According to DFT (r2SCAN), a dilute solid solution of nickel in Ti3Sb [Pm-3n] (remark: it replaces Sb) has a dissolution enthalpy under solute-saturated conditions of 0.72 eV and a volume change of -12.2 Å³ per solute atom.
According to DFT (r2SCAN), a dilute solid solution of niobium in Ca4Ni3C5 [C2/m] (remark: it replaces Ni; with a chemical potential of -0.28 eV for the replaced atom) has a heat of solution with respect to the pure elemental solute of 1.20 eV.
According to DFT (r2SCAN), the Li4NpO5 (101) surface [I4/m] (outermost layer Li, subsurface O and, on the other side, outermost layer O, subsurface Li, O and Np) has an averaged surface energy E_surf of 0.91 J/m^2, an energy of occupied surface states above the valence band maximum of 0.16 eV, an unoccupied surface-state depth (Ec − Ess) of 0.13 eV and a mean surface stress (fxx + fyy)/2 (tension positive) of -0.2 N/m.
At the DFT (r2SCAN) level, aluminum replacing zirconium adjacent to gallium replacing hafnium in HfZrO4 [Pc] (ordered alloy phase) (remark: the host may rearrange around Al_Zr–Ga_Hf(0)) shows a metastable acceptor ionization energy (0/−) of 0.66 eV.
According to DFT (r2SCAN), the MgHg2 (110) surface [I4/mmm] (outermost layer MgHg2, subsurface MgHg2) has a Hg surface-atom displacement along the outward normal, referenced to the slab center of 0.08 Å and a Mg surface-atom displacement along the outward normal, referenced to the slab center of -0.14 Å.
According to DFT (r2SCAN), the ErZnAsO (001) surface [P4/nmm] (outermost layer half a plane of Zn, subsurface As, from the bulk band edges) (remark: 4f levels left out) has an E_vac − E_VBM of 4.83 eV.
At the DFT (r2SCAN) level, the Y5Pt2Sb (110) surface [I4/mcm] (outermost layer half a plane of Y2Sb2, subsurface 2 Y) shows a surface energy per unit area of 1.24 J/m^2.
According to r²SCAN with HSE06 band edges, interstitial Ca in Ca2Zr3O8 [C2/m] (in the growth that favours it most) (remark: further charges may be stable) has a formation energy with the Fermi level at midgap of -1.75 eV.